crystal; case; theory; remark; kB T² d ln k_des/dT for molecular desorption at 250 °C [eV]; log10 of the molecular desorption rate constant in s⁻¹ at 150 °C; log10 of the molecular desorption rate constant in s⁻¹ at 250 °C; log10 of the molecular desorption rate constant in s⁻¹ at 350 °C
a-HfO2 with an OH site density of 6.7 sites/nm²; "tris(cyclopentadienyl)lanthanum adsorbed on a full inhibitor layer of butanethiol (bound by BuSH + OH* → C4H9S* + H2O; 3.3 per nm²), in-plane cell area 1.19 nm²"; transition-state theory on optB88-vdW//r2SCAN+rVV10; "not checked against measurements; one patch of a glass that a learned potential made; with estimated vibrations"; 1.36; 2.9; 6.0; 8.1